Calculated properties

Calculations on N in an interstitial position (N_i) in ruthenium aluminide [Pm-3m, #221] (CsCl-type structure, 108-site supercell) with r2SCAN meta-GGA yield a max. elastic dipole eigenvalue P_max of 15.5 eV.